Computed values

| Compound | Symmetry | Method | Remark | Alloy formation enthalpy from the Fm-3m parent compounds Cs2RbIrH6 and K2RbIrH6 [meV atom⁻¹] |
|---|---|---|---|---|
| CsKRbIrH6 | F-43m | PET-OMAD-S+D3(BJ) (machine-learned potential) | doubtful: the cell and its end members may not have kept one structure | 6.099 |